Computed values

* Hg3BeS4 [P-43m, cubic], -1.2% isotropic strain within the (001) plane: HSE calculated electronic band gap 1.4 eV
* Xe [P63/mmc], at 2 GPa: r2SCAN+D3(BJ) calculated electronic band gap 7.1 eV [lab value: Xe (solid) at ambient pressure: band gap = 9.28 eV (Wannier exciton series limit, exciton absorption spectra)]
* GaIn2BP4 [P1, triclinic]: GGA-PBEsol calculated electronic band gap 0.4 eV
* ordered In0.5Al0.5Se [I-42d, tetragonal], at p = 1 GPa: GLLB-SC calculated electronic band gap 2.2 eV
* AgPd4W [Pmmm, orthorhombic]: GGA-PBEsol (remark: doubtful: the cell isn't fully relaxed) calculated electronic band gap 0.0 eV
* ZrK2Br5Cl [I4mm, tetragonal], at the lattice parameters of Rb2ZrBr5Cl: HSE calculated electronic band gap 3.9 eV
* HfMo2Si3C6 [P3m1]: OFR2 calculated electronic band gap 0.0 eV
* PdTi [P4/mmm, tetragonal]: r²SCAN calculated electronic band gap 0.0 eV
* BaLa2O4 [Cmcm], -0.75% uniaxial strain along [100]: GGA-PBEsol calculated electronic band gap 2.5 eV
* C6H7N3OS [P21/c, monoclinic], at p = 4 GPa: DD-r2SCANH calculated electronic band gap 4.1 eV
* ZrLi4S4 [I-42m, tetragonal]: PBE0-1/3 calculated electronic band gap 5.2 eV
* ordered GaTe0.5S0.5 [P4/mmm, tetragonal], at p = 2 GPa: GGA-PBEsol calculated electronic band gap 0.0 eV